Calculated properties

HSE06 run on hexagonal Ag3Cu(11-20) surface (P-6m2, #187), 7.0 Å slab (remark: doubtful: the cells may differ in a second way, such as a distortion that only some of them made, so their differences needn't come from the stated change) finished: density of states within about 0.2 eV of the Fermi level = 0.246 states/eV per atom
r2SCAN run on Ta3W2Ru (P4/mmm), (110) surface, 6.8 Å film finished: calculated band gap = 0.00 eV
PET-OMat-S (machine-learned potential) run on tetragonal ZrTaSi (I4/mmm, #139) (remark: without LO-TO splitting) finished: top optical phonon = 338 cm-1
PBEsol run on hexagonal Zr2Si (P-62m, #189) finished: density of states within about 0.4 eV of the Fermi level = 0.790 states/eV per atom, shear modulus (Hill average) = 71.53 GPa, Young's modulus (Hill average) = 182.0 GPa, elastic constant C11 = 229.9 GPa, elastic constant C12 = 86.33 GPa, elastic constant C13 = 94.96 GPa
PET-MAD-S 1.6 (machine-learned potential) run on orthorhombic PbHg4Se5(100) surface (Imm2, #44), 6.6 Å slab finished: surface energy = 0.21 J/m2
r2SCAN run on monoclinic La2NiAu2(010) surface (C2/m, #12), 4.0 Å slab finished: work function = 2.50 eV
PET-OMat-S (machine-learned potential) run on rhombohedral TiNb3C3 (R3m, #160), neutral interstitial N atom (N_i), relative to the pure elements, supercell of 28 atoms finished: defect formation energy = -2.40 eV
HSE06 run on orthorhombic Pd3Se (Cmcm, #63), N at the Se position (N_Se), 1 out of 8 finished: density of states within about 0.4 eV of the Fermi level = 0.334 states/eV per atom